DFT results

tetragonal RuCo2CuAl4 in I4/mmm, No. 139 by r2SCAN+rVV10 => volume per atom 12 Å³ per atom
monoclinic CuZrF6(001) in C2/m, No. 12, t_film = 12.4 Å by mBEEF => magnetic moment per atom 0.1 μ_B/atom